Calculations on BaPbHf2O6 (Fm-3m) with hybrid DFT (HSE06) yield a total magnetic moment per atom of 0.0 μB per atom.

Calculations on tetragonal KAgC2 (P4/mmm, No. 123) with DFT (r2SCAN) yield a total magnetic moment per atom of 0.0 μB per atom.